Crystal, Theory, Remark, Activation energy (E_a) relative to the adsorbed reactant state [eV]
scission of CH2C* into CHC* and H* on the (011) face of IrSi terminated by Si (axes b < a < c), optB88-vdW//rev-vdW-DF2, the same calculation in rev-vdW-DF2 missed its lab check, 1.24
the reaction CHNH2* → CHNH* + H* on Mo(321), RPBE//rev-vdW-DF2, -, 1.00